| Formula | System | Theory | Remark | Result |
|---|---|---|---|---|
| the reaction Ir(CH2CHCH2)2(CH2CHCH)* → Ir(CH2CHCH2)2* + CH2CHCH* on Si-terminated IrSi(011) (axes b < a < c) | - | harmonic transition-state theory on optB88-vdW//rev-vdW-DF2 | the same calculation in rev-vdW-DF2 missed its lab check on barriers | log10 of the forward rate constant in s⁻¹ (200 °C) 1.4; log10 of the forward rate constant in s⁻¹ (300 °C) 3.1; log10 of the forward rate constant in s⁻¹ (400 °C) 4.3; log10 of the backward rate constant in s⁻¹ (300 °C, per site at unit coverages) -1.0 |
| amorphous SiOₓ with x = 1.75 (modelled as Si40O70) | reaction Si-O + HF → Si-F + H-O of one molecule with one Si-O bond, at one 1.63 Å bond picked for a low product, with the attacked Si bonded to 4 O, and the leaving O to 2 Si at an angle of 139° to the bond, with the molecule beside it, before it reacts | r2SCAN+rVV10 | the glass is a bond-switching model | Bader charge of the attacked Si 3.26 e; Bader charge of the leaving O -1.63 e; Bader charge of the molecule's F -0.80 e; Bader charge of the transferred H 0.76 e |